DFT results

| Formula | Space group | Case | Theory | Result | measured |
|---|---|---|---|---|---|
| cubic diamond (C) | - | - | PET-OMat-S (machine-learned potential) | bulk modulus 424 GPa | bulk modulus 443 GPa (diamond, 298 K) |
| monoclinic HfTi₂Pt₄Sb₄ | C2, No. 5 | - | hybrid DFT (HSE06) | density 10.81 g/cm³; mean distance to the nearest neighbour 2.626 Å | - |
| rhombohedral CO₂ | R3̄c, No. 167 | P = 1 GPa | rVV10 | median energy of the optical transitions 8.918 eV | - |
| orthorhombic Cs₃NbO₄ | Imm2, No. 44 | -1.5% (001) biaxial strain | vdW-DF | electron effective mass 0.54 electron masses | - |
| tetragonal NiAu₆Al | P4/mmm, No. 123 | - | DFT (r2SCAN) | density of states within about 0.4 eV of the Fermi level 0.450 states/eV per atom | - |
| rhombohedral RuZrWN₂ | R3m, No. 160 | - | DFT (LDA) | density of states within about 0.2 eV of the Fermi level 0.467 states/eV per atom | - |
| tetragonal In₂BiAs | P4̄m2, No. 115 | - | hybrid DFT (HSE06) | volume 33.2 Å³ per atom | - |
| CuTaF6 | C2/m | - | rev-vdW-DF2 | computed smallest direct gap 1.079 eV | - |